Simulation summary

1. Ni3Cu7 (space group C2/m), +3% biaxial strain in the (010) plane: r²SCAN density of states within about 0.2 eV of the Fermi level 0.591 states/eV per atom, energy relative to the unstrained cell 8.420 meV/atom, mean in-plane stress, positive in tension 3.443 GPa
2. CdO (space group Fm-3m), -1% biaxial strain in the (110) plane: PBEsol density of states within about 0.2 eV of the Fermi level 0.227 states/eV per atom, mean Fermi velocity 2.265 10⁵ m/s, energy relative to the unstrained cell 1.543 meV/atom, mean in-plane stress, positive in tension -2.034 GPa
3. tetragonal ordered CdSe0.2Te0.8 (space group I-4m2): TM (remark: doubtful: it includes the strain energy of another functional's geometry) formation energy -0.36 eV/atom
4. orthorhombic Ga4AlInN6 (space group Cmmm), +0.8% uniaxial strain along [001]: HSE06 (remark: without LO-TO splitting) highest zone-center phonon frequency 706 cm-1
5. orthorhombic K3SbO4 (space group Imm2): SCAN0 theoretical smallest direct gap 4.898 eV
6. GePb5C5Sn (space group Pmm2): r²SCAN theoretical band gap 0.00 eV
7. tetragonal CaCuFeGe2 (space group I-4m2), -1.2% biaxial strain in the (001) plane: MN15-L (remark: not the ground state) density of states within about 0.2 eV of the Fermi level 0.437 states/eV per atom, spin polarisation near the Fermi level -29.75 %, largest spin moment on one atom 3.090 μB
8. rhombohedral SrCoF6 (space group R-3m): HSE06 (remark: doubtful: the cell isn't fully relaxed) volume 12.9 Å³/atom
9. rhombohedral BaTiO3 (space group R3m): HSE06 (remark: doubtful: it includes the strain energy of another functional's geometry) energy relative to the Amm2 structure -0.56 meV/atom
10. monoclinic PtSnSe3 (space group C2/m): r²SCAN hole mass (harmonic mean over directions) 0.893 m_e
11. tetragonal Ta4Mn3 (space group I4/mmm): PBEsol formation energy -0.24 eV/atom
12. Ta5WNb6 (space group Immm): HSEsol density of states within about 0.4 eV of the Fermi level 1.032 states/eV per atom
13. U2RuC2 (space group I4/mmm): r²SCAN (remark: doubtful) volume 14.9 Å³/atom
14. anti-CdI2-type Ti2O: vdW-DF3-opt2 density of states within about 0.2 eV of the Fermi level 0.352 states/eV per atom, mean Fermi velocity 3.902 10⁵ m/s
15. PbCl2-type CdF2: r²SCAN density 6.899 g/cm³, mean distance to the nearest neighbour 2.282 Å, lattice constant a 5.850 Å, lattice constant b 3.561 Å, lattice constant c 6.951 Å, mean distance from the Cd site to its 7 nearest neighbours 2.326 Å; vs observed: CdF2 (fluorite, Fm-3m): density = 6.386 g/cm³ (295 K, X-ray)
16. monoclinic Pb2CdS2Se (space group C2/m): HSE06 energy relative to the Imm2 order -1.926 meV/atom